Computed values

When an O atom (bonded to C, and to Ru of the surface; one of 3 alike) of intact adsorbed tricarbonyl(2,3-dimethylbutadiene)ruthenium on O-precovered Ru(0001) (0.25 ML, hcp sites, 2×2) (coverage 0.99 per nm²) is calculated with r2SCAN+rVV10 (remark: at best metastable, as a reacted form is lower), the O–C bond length is 1.24 Å, the O–Ru bond length to the surface is 2.14 Å and the perpendicular height above the outermost heavy atom of the adsorbate-free substrate is 0.9 Å.